formula & case & method & remark & result \\
\hline
oxygen vacancy (V_O) close to the interface between amorphous SiO$_2$ and amorphous InGaZnO$_4$ & 3.3 Å into the amorphous InGaZnO4 from interface 1, total charge +2, reaction: H in the O vacancy + H on a nearby anion → the vacancy + H2 & HISS + transition-state theory with a kT/h prefactor & one path at one site in one model; not checked against measurements & log10 of the zero-point-corrected forward rate per second (at 125 °C) -5.1; log10 of the zero-point-corrected forward rate per second (at 400 °C) 2.5; log10 of the zero-point-corrected reverse rate per second (at 125 °C) 8.8; log10 of the zero-point-corrected reverse rate per second (at 400 °C) 10.7 \\
an As dangling bond (backed by two Ga) near the interface of Al2O3 on As-terminated GaAs(001) & 0.7 Å into the GaAs from interface 1, the upper As-terminated (001) face of GaAs against Al2O3, total charge 0, reaction: among the atoms of As• + H2O, a step that breaks O-H and forms As-H and Al-O & HSE06 + transition-state theory with a kT/h prefactor & one path at one site in one model; a more direct path may be much lower; the reactants have a lower arrangement; not checked against measurements & log10 of the zero-point-corrected forward rate per second (at 125 °C) 9.2; log10 of the zero-point-corrected forward rate per second (at 400 °C) 11.0 \\
regular homopolar Ge-Ge bond near the GeO$_2$/Ge(001) interface & 1.1 Å into the Ge from interface 1, total charge +1, reaction: Ge-H-Ge → Ge-Ge + H on a nearby anion & r²SCAN + transition-state theory with a kT/h prefactor & one path at one site in one model; more than one step, with one saddle converged; not checked against measurements & log10 of the zero-point-corrected forward rate per second (at 125 °C) 0.5; log10 of the zero-point-corrected forward rate per second (at 400 °C) 5.8 \\
a Si dangling bond (backed by two Si and one O) near the interface of HfO2/SiO2 on Si(001) & 0.6 Å into the Si from interface 1, the upper (001) face of Si against SiO2, total charge 0, reaction: Si-H → bare Si + H in a nearby bond & RPBE + transition-state theory with a kT/h prefactor & one path at one site in one model; the same calculation in HSE06 missed its lab check & log10 of the zero-point-corrected forward rate per second (at 125 °C) -22.3; log10 of the zero-point-corrected forward rate per second (at 400 °C) -7.7 \\
regular O site near the interface between amorphous In$_2$O$_3$ and amorphous HfO$_2$ on top of it & 0.3 Å into the amorphous In2O3 from interface 2, total charge +1, reaction: O-H → H on another O, sought towards the channel's middle & HISS + transition-state theory with a kT/h prefactor & one path at one site in one model; not checked against measurements & log10 of the zero-point-corrected forward rate per second (at 125 °C) 8.2; log10 of the zero-point-corrected forward rate per second (at 400 °C) 10.3; log10 of the zero-point-corrected reverse rate per second (at 125 °C) 5.8; log10 of the zero-point-corrected reverse rate per second (at 400 °C) 8.9 \\
an O vacancy near the interface of amorphous Al2O3 on ZnO(11-20) & 2.1 Å into the amorphous Al2O3 from interface 1, total charge +1, reaction: H in the O vacancy → the vacancy + H on a nearby anion & r²SCAN + transition-state theory with a kT/h prefactor & one path at one site in one model; not checked against measurements & log10 of the zero-point-corrected forward rate per second (at 125 °C) -20.1; log10 of the zero-point-corrected forward rate per second (at 400 °C) -6.4 \\
SiO2 on Si(001) & Si dangling bond (backed by three Si, a model of the Pb1 centre) near the interface, 0.6 Å into the Si from interface 2, total charge 0, reaction: Si-H + H2O → Si-OH + H2 & r²SCAN + transition-state theory with a kT/h prefactor & one path at one site in one model; not checked against measurements & log10 of the zero-point-corrected forward rate per second (at 125 °C) -3.9; log10 of the zero-point-corrected forward rate per second (at 400 °C) 3.2 \\
regular Si-O bond near the interface of nitrided SiO2 on 4H-SiC(11-20) & 0.7 Å into the amorphous SiO2 from interface 1, total charge 0, reaction: Si-O + HF → Si-F + H-O & RPBE + transition-state theory with a kT/h prefactor & one path at one site in one model; an end point may not be fully relaxed; not checked against measurements & log10 of the zero-point-corrected forward rate per second (at 125 °C) 0.5; log10 of the zero-point-corrected forward rate per second (at 400 °C) 5.8 \\